DFT results

a-GaZnO (Ga:Zn = 1:5), Zn atom (bonded to 4 O; 2.30 Å from the defect) at an O vacancy (charge 0; the missing O was bonded to 1 Ga and 3 Zn; nearest metals Ga at 1.4 Å, Zn at 1.7 Å, Zn at 2.0 Å, Zn at 2.3 Å and Zn at 3.4 Å)
functional: r²SCAN
remark: such values missed their lab check; a learned potential made the glass; the sign means little, as η is near 1
⁶⁷Zn quadrupole coupling constant (C_Q): 21.5 MHz
EFG asymmetry parameter η: 0.96

a-InZnO (In:Zn = 1:5), Zn atom (bonded to 4 O; 3.42 Å from the defect) at interstitial H (charge -1; as H on metal; nearest metals Zn at 1.7 Å, In at 1.9 Å, In at 2.8 Å, Zn at 2.8 Å and Zn at 2.9 Å)
functional: HSE06 on r2SCAN geometries
remark: such values missed their lab check; a learned potential made the glass; usually not the lowest form at this charge
⁶⁷Zn quadrupole coupling constant (C_Q): -26.4 MHz